Simulation summary

crystal & symmetry & case & method & remark & result \\
\hline
hydroxylated α-Al2O3(0001), with 15.3 bridging OH per nm² & - & Ge atom (bonded to 4 F, and to O of the surface) of intact adsorbed GeF4, coverage 0.73 per nm² & r²SCAN on r²SCAN+rVV10 geometries & - & Bader charge of Ge (ground state) 2.68 e \\
3C-CSi & No. 216 & Rh-for-C substitution & HSE06 + a hydrogenic model with r²SCAN's band mass & less sure for a partly filled d or f shell & transition level above valence band (+1/0) 2.19 eV; transition level below conduction band (+1/0) 0.04 eV \\
In-Ga-Zn oxide (amorphous, 1:1:4 metal atomic ratio) & - & Zn atom (bonded to 5 O; 2.49 Å from the defect) at interstitial H (charge +1; as a hydroxyl; nearest metals In at 2.5 Å, Zn at 2.5 Å, Zn at 2.5 Å, Zn at 2.7 Å and In at 2.8 Å) & r2SCAN & not checked against measurements; a learned potential made the glass; includes a lasting rearrangement of the glass; without the cell's charged background, about 0.2 eV higher per unit of positive charge; with the core hole its sign may differ & initial-state Zn 1s binding-energy shift (relative to its element's mean in the defect-free film) 0.08 eV; initial-state Zn 1s binding-energy shift (relative to the same atom without the defect) 0.07 eV \\
Pt(MeCp)Me3 adsorbed on hydroxylated monoclinic HfO2(-111), with 2.3 terminal OH and 2.3 bridging OH per nm² & - & adsorbed as the whole molecule, 0.76 per square nanometre & r²SCAN+rVV10 & - & deformation energy of the surface 0.12 eV; deformation energy of the adsorbate 0.07 eV; interaction energy of the deformed adsorbate and surface -1.21 eV; nonlocal dispersion term of the adsorption energy -0.61 eV \\
clean (100) surface of silicon with p(2×2) ordering of buckled dimers & - & C atom (bonded to 2 H, C and Ga; C-C 1.52 Å, C-Ga 2.04 Å) of intact adsorbed GaEt3, 0.85 nm⁻² coverage & HSE06 ΔSCF on r²SCAN+rVV10 geometries & its lab check passed, but had no case like this; at best metastable, as a reacted form is lower & core-level C 1s binding energy (from the vacuum level of the adsorbate-free surface, calibrated to one measured line) 288.12 eV \\
calcium- and hafnium-codoped wurtzite AlN, with 4.17% and 4.17% of cation sites occupied, respectively & - & stress-free, Al44Ca2Hf2N48 SQS supercell, one configuration, monodomain & r²SCAN+rVV10 & - & clamped-ion piezoelectric constant e33 -0.45 C/m²; internal-strain part of the piezoelectric constant e33 2.17 C/m²; clamped-ion elastic constant C33 442 GPa \\
Ir4 cluster on Ru(0001) & - & most stable configuration found, no reaction with the surface & r²SCAN+rVV10 & this method missed its lab check; a larger cell may hold a lower, longer shape & binding energy per atom against isolated adatoms (positive if bound) 0.45 eV; energy to detach one atom as an isolated adatom 0.70 eV; energy per atom relative to the bulk metal 0.99 eV; binding energy per atom against free atoms (positive if bound) 6.58 eV; energy to split into adsorbed clusters of 2 and 2 atoms 0.98 eV \\
NV8 & No. 136 & r²SCAN geometry & PBEsol + Boltzmann transport with a constant mean free path & the same calculation in r2SCAN missed its lab check; so anisotropic that a polycrystal's value can lie far from the mean & ordinary weak-field Hall coefficient at 295 K (negative if electron-like) (field along a) 1.54 ×10⁻¹⁰ m³/C; ordinary weak-field Hall coefficient at 295 K (negative if electron-like) (field along c) 2.78 ×10⁻¹⁰ m³/C; ordinary weak-field Hall coefficient at 295 K (negative if electron-like) (averaged over directions) 1.95 ×10⁻¹⁰ m³/C \\